First-principles data

We ran GGA-PBE on a (10-10)-oriented surface of CuAl3 in P-3m1 (7.3-Å-thick slab) and found that its workfunction is 3.9 eV.
We ran optB86b-vdW on a sheet of AlVSe4 in P2/m (1 layer) and found that its workfunction is 5.7 eV.
When a (111)-oriented surface of PtAg3 in Pm-3m (9.3-Å-thick slab) is calculated with PW91, the workfunction is 4.8 eV.
We ran vdW-DF-cx on a (010)-oriented surface of NaY2ScS4 in C2/m (5.8-Å-thick slab) and found that its workfunction is 2.5 eV.
When a (110) surface slab of GaBi (~11 Å thick) is calculated with PBE+D3(BJ), the workfunction is 3.8 eV.
We ran GGA-PBEsol on a (100)-oriented surface of Co2HfSi2 in I4/mmm (5.5-Å-thick slab) and found that its workfunction is 4.6 eV.
When a (001) surface slab of Te (≈10 Å thick, Te → S substitution at the outermost Te sites) is calculated with WC, the workfunction is 6.2 eV.
When a (001)-oriented surface of rock-salt VC in Fm-3m (18.5-Å-thick slab) is calculated with GGA-PBEsol, the workfunction is 4.3 eV. In the lab, VC (Fm-3m) shows a work function of 3.85 eV (298 K).
When a (010)-oriented surface of ZrMo2N3 in Cmc21 (22.5-Å-thick slab) is calculated with r²SCAN, the workfunction is 3.9 eV.
When a (100)-oriented surface of Ru5Rh in C2/m (13.1-Å-thick slab) is calculated with GGA-PBEsol, the workfunction is 5.3 eV.
We ran GGA-PBE on a (100)-oriented surface of V3B2 in P4/mbm (8.6-Å-thick slab) and found that its workfunction is 4.1 eV.
We ran PBE+rVV10L on Sn substituting for Bi in a sheet of LaBiO2I2 (1 in 4) (remark: doubtful) and found that its workfunction is 6.3 eV.